Crystal, Symmetry, System, Functional, Ionisation energy [eV]
CdGa2GeO6(001) surface, No. 15, 7.9 Å film, PBEsol+D3(BJ), 6.67
HfTi2SiO8, Imm2, "(100) surface, 9.6 Å film", TM, 7.33
ZrPd2O6, P-31m, "(11-20) surface, 7.6 Å film", DFT (r2SCAN), 6.74
InAl3P2Sb2(11-20) surface, No. 156, 6.3 Å film, DFT (r2SCAN), 5.36